Computed values

cubic scandium oxide (Ia-3), (Al_Sc + V_O) complex, charge state +2, C1 symmetry; RPBE at r2SCAN's lattice (remark: the structure may be metastable in r2SCAN); mean Al–O distance (defect Al to 3 O neighbours) 1.877 Å
α-quartz silica (P3221), (Al_Si + Sn_Si) complex, charge state 0, C1 symmetry; RPBE at r2SCAN's lattice; mean Al–O distance (defect Al to 3 O neighbours) 1.737 Å
A-lanthanum oxide, (Al_La + Al_La) complex, charge 0, Ci but nearly C2h symmetry; r²SCAN; average distance between the other aluminum atom of the defect pair and 3 neighboring oxygen atoms 1.783 Å; interatomic distance d_Al–O averaged over 3 O atoms adjacent to one member of the defect's Al pair 1.783 Å; net spin magnetic moment 0 μB
bixbyite yttrium oxide, (Al_Y + Hf_Y) complex, charge state 0, C1 symmetry; RPBE at r2SCAN's lattice; mean Al–O distance (defect Al to 3 O neighbours) 1.839 Å